Ga3AsSb2 (Cm), Imm2 order; PBEsol; lattice constant a: 7.314 Å; lattice constant b: 12.68 Å; lattice constant c: 4.223 Å; density: 5.481 g/cm³; mean distance to the nearest neighbour: 2.529 Å
K2NbBiO6 (Fm-3m); SevenNet-l3i5 (machine-learned potential); shear modulus (Hill average): 82.39 GPa; Young's modulus (Hill average): 202.9 GPa
In2AlPAs2 (Imm2), strained +4.5% in shear between [010] and [001]; rev-vdW-DF2 (remark: doubtful: the gap is so narrow that the bands may be inverted); hole mass (harmonic mean over directions): 0.066 m_e
WRe3B8 (Imm2); PET-OMAD-S (machine-learned potential); shear modulus (Hill average): 247.7 GPa; Young's modulus (Hill average): 589.5 GPa
Ir2NiCu (P-6m2); SevenNet-0 (machine-learned potential); volume: 13.1 Å³/atom
CoPt2Ni (Cmmm), (010) plane strained biaxially by +2%; PBE; net magnetic moment: 0.89 μB/atom
1T-PtSe2 (P-3m1), on the lattice of PtS2; r2SCAN+D3(BJ); lowest optical phonon at the zone centre (negative if imaginary): 184.1 cm⁻¹
Sn3P2 (Pn-3m); LDA; formation energy: 0.36 eV/atom
CrSi (chromium monosilicide) (Pm-3m); SCAN; density of states within about 0.2 eV of the Fermi level: 0.632 states/eV per atom; mean Fermi velocity: 3.584 10⁵ m/s; spin polarisation near the Fermi level: -76.19 %; largest spin moment on one atom: 1.919 μB
Li6CuGa (P-6m2); PBEsol; volume: 15.4 Å³/atom
Fe3HgC (Pm-3m); LDA (VWN); density of states within about 0.2 eV of the Fermi level: 1.155 states/eV per atom; spin polarisation near the Fermi level: -42.93 %; largest spin moment on one atom: 1.528 μB
Ba3ZrTi2O9 (P4/mmm); PET-MAD-S 1.6 (machine-learned potential); volume: 13.5 Å³/atom
Si5C3 (Pm), at 3 GPa; r2SCAN; density of states within about 0.2 eV of the Fermi level: 0.222 states/eV per atom
wurtzite BeTe (P63mc); HSE06@PBE; computed smallest direct gap: 3.489 eV; vs experiment: BeTe (zinc blende, F-43m): smallest direct gap = 4.1 eV (300 K, optical reflection)
Pb2ZnReO6 (Fm-3m), on the lattice of Ba2ZnReO6; PBE; density of states within about 0.2 eV of the Fermi level: 0.405 states/eV per atom; spin polarisation near the Fermi level: 44.28 %; largest spin moment on one atom: 0.500 μB
K2TaNbO6 (Amm2); LDA; computed smallest direct gap: 2.219 eV